DFT results

[PBEsol on r2SCAN geometries] CNTi2 (I41/amd), Fe interstitial migration, ordered alloy (remark: not checked against measurements): migration energy along [100] = 0.25 eV, 3D migration barrier = 0.97 eV, solution energy at the highest saddle point, relative to bulk Fe = 6.13 eV
[optB86b-vdW on r2SCAN geometries] Ag (Fm-3m), Co migration by the vacancy mechanism, on Ag's site, paired with a vacancy of Ag (remark: not checked against measurements): 3D migration barrier = 0.77 eV, E_saddle,max (solute hops) − E_min (solute–vacancy pair) = 0.77 eV, vacancy–solute binding energy, positive for attraction = 0.02 eV
[RPBE] diffusion of the pair of substitutional Mn and a vacancy on Ti sites in bulk C54 TiSi2 (remark: not checked against measurements): migration energy = 3.81 eV
[r2SCAN meta-GGA] diffusion of the N vacancy along the Σ5 (001) twist grain boundary in rock-salt TiN (remark: not checked against measurements): migration barrier along [310] = 2.03 eV, migration barrier along [-130] = 2.03 eV, migration barrier along the easiest direction, referenced to bulk = -1.75 eV, migration barrier in the easiest direction minus the bulk's, plus the segregation energy = -2.85 eV
[RPBE on r2SCAN geometries] Al3Ni2 (P-3m1), vacancy-mediated Ti diffusion, substitutional on the Ni site, paired with V_Ni (remark: not checked against measurements; an upper bound; activation energies built on it missed their lab check): in-plane migration barrier, (001) plane = 2.18 eV, upper-bound activation energy for migration in three dimensions = 2.71 eV, E_saddle,max (solute hops) − E_min (solute–vacancy pair) = 1.84 eV
[HSE06 hybrid DFT] calcium difluoride (CaF2) (Fm-3m), Ca-vacancy-assisted migration of Ca-site Ni, path: the lowest for long-range travel, charge -2 (remark: not checked against measurements): migration barrier = 1.46 eV
[r2SCAN meta-GGA] W2C (P-31m), Sn migration by the interstitial mechanism (remark: not checked against measurements; a lower, disordered structure isn't counted): in-plane migration barrier, (001) plane = 0.82 eV, 3D migration barrier = 2.29 eV, solution energy at the highest saddle point, relative to bulk Sn = 9.07 eV
[optB86b-vdW on r2SCAN geometries] vanadium mononitride (VN) (P-6m2), Mn interstitial migration (remark: not checked against measurements; a lower path may be missing): migration energy along [001] = 1.71 eV, upper-bound activation energy for migration in three dimensions = 2.16 eV, solution energy at the highest saddle point, relative to bulk Mn = 9.29 eV
[RPBE on r2SCAN geometries] niobium(IV) carbide (NbC) (Fm-3m), Ti interstitial migration (remark: not checked against measurements; the ideal crystal is unstable in this method): 3D migration barrier = 0.70 eV, solution energy at the highest saddle point, relative to bulk Ti = 8.05 eV
[DFT (PBEsol)] diffusion of the pair of substitutional As and a vacancy on Si sites in bulk tetragonal MoSi2 (remark: the same calculation in r2SCAN missed its lab check): migration energy = 0.91 eV
[DFT (PBEsol)] diffusion of the pair of substitutional Ti and a vacancy on Al sites along the Σ5 (210)[001] symmetric tilt grain boundary in L12 Al3Sc (remark: not checked against measurements; not relaxed in its magnetic state): migration barrier along [001] = 0.80 eV, migration barrier along [1-20] = 1.19 eV, migration barrier along the easiest direction, referenced to bulk = -0.30 eV, migration barrier in the easiest direction minus the bulk's, plus the segregation energy = -1.55 eV
[PBEsol on r2SCAN geometries] rhodium aluminide (RhAl) (Pm-3m), vacancy-mediated Sc diffusion, substitutional on the Rh site, paired with V_Rh (remark: not checked against measurements; an upper bound; activation energies built on it missed their lab check): 3D migration barrier = 3.77 eV, E_saddle,max (solute hops) − E_min (solute–vacancy pair) = 1.81 eV
[PBEsol on r2SCAN geometries] molybdenum monophosphide (MoP) (P-6m2), vacancy-mediated Bi diffusion, substitutional on the Mo site, paired with V_Mo (remark: not checked against measurements; a structure wasn't relaxed in its final electronic state; a saddle isn't fully relaxed; an upper bound; activation energies built on it missed their lab check): in-plane migration barrier, (001) plane = 4.13 eV, E_saddle,max (solute hops) − E_min (solute–vacancy pair) = 1.38 eV
[optB86b-vdW on r2SCAN geometries] Re (P63/mmc), Sb migration by the vacancy mechanism, on Re's site, paired with a vacancy of Re (remark: not checked against measurements): migration energy along [001] = 2.06 eV, upper-bound activation energy for migration in three dimensions = 2.09 eV, E_saddle,max (solute hops) − E_min (solute–vacancy pair) = 0.92 eV, vacancy–solute binding energy, positive for attraction = 0.66 eV
[PBEsol on r2SCAN geometries] Ta (P42/mnm), Rh migration by the interstitial mechanism (remark: not checked against measurements; activation energies built on it missed their lab check): 3D migration barrier = 1.29 eV
[PBEsol on r2SCAN geometries] zirconium monocarbide (ZrC) (Fm-3m), Sn interstitial migration (remark: not checked against measurements): 3D migration barrier = 4.05 eV, solution energy at the highest saddle point, relative to bulk Sn = 12.19 eV, ΔE (true interstitial − most stable form, on a host atom's site) = 2.57 eV, interstitial migration energy Em along a path that never takes a substitutional site = 1.48 eV
[r2SCAN meta-GGA] diffusion of the interstitial C along the Σ7 (321)[-111] symmetric tilt grain boundary in CsCl-type NiAl (remark: not checked against measurements): migration barrier along [-111] = 1.10 eV, migration barrier along [1-45] = 2.29 eV, migration barrier along the easiest direction, referenced to bulk = 0.67 eV, migration barrier in the easiest direction minus the bulk's, plus the segregation energy = -1.16 eV
[r2SCAN meta-GGA] diffusion of the pair of substitutional Cl and a vacancy on Cu sites along the Σ5 (310)[001] symmetric tilt grain boundary in θ-CuAl2 (remark: not checked against measurements; a lower path may exist): migration barrier along [001] = 1.65 eV
[RPBE on r2SCAN geometries] NbSi2 (P6222), Fe migration by the vacancy mechanism, on Nb's site, paired with a vacancy of Nb (remark: not checked against measurements; an upper bound; activation energies built on it missed their lab check): 3D migration barrier = 4.62 eV, E_saddle,max (solute hops) − E_min (solute–vacancy pair) = 4.22 eV
[DFT (PBEsol)] bixbyite yttrium(III) oxide, K interstitial migration, path: the lowest for long-range travel, charge +1 (remark: not checked against measurements): migration barrier = 1.52 eV, volume of migration, defined as +∂Em/∂p = 5.1 Å³, biaxial strain sensitivity of the activation energy for migration, (001) plane, tension positive, signed minimum over orientations = -116 meV/%, maximum ∂Em/∂ε_biax over orientations, (001) plane, tensile strain positive = -3 meV/%, min. dE_m/dε over orientations (uniaxial stress ∥ [110], tensile ε > 0) = -85 meV/%, (∂Em/∂ε)_max over orientations, uniaxial stress along [110], tension positive = 67 meV/%
[r2SCAN meta-GGA] tantalum mononitride (TaN) (P-6m2), vacancy-mediated Fe diffusion, substitutional on the Ta site, paired with V_Ta (remark: not checked against measurements; activation energies built on it missed their lab check): in-plane migration barrier, (001) plane = 3.10 eV, upper-bound activation energy for migration in three dimensions = 4.40 eV, E_saddle,max (solute hops) − E_min (solute–vacancy pair) = 1.85 eV
[r2SCAN meta-GGA] AlNTi2 (P63/mmc), Fe interstitial migration (remark: not checked against measurements): in-plane migration barrier, (001) plane = 0.30 eV, upper-bound activation energy for migration in three dimensions = 5.22 eV, solution energy at the highest saddle point, relative to bulk Fe = 2.47 eV
[HSE06 hybrid DFT] in-plane diffusion of the O vacancy within the (100) twin boundary in monoclinic ZrO2, q = 0 e (remark: the same calculation in r2SCAN missed its lab check; a carrier is delocalized, so it depends on the cell's size): migration barrier along [010] = 3.30 eV
[r2SCAN meta-GGA] vacant W site on the (110) surface of C11b-phase WSi2 with mixed Si/W termination, unreconstructed surface (remark: this method missed its lab check on pure metals' adatoms; may not be converged with the cell's size; this ideal face wouldn't be stable in equilibrium): diffusion barrier Em perpendicular to [-110] = 2.47 eV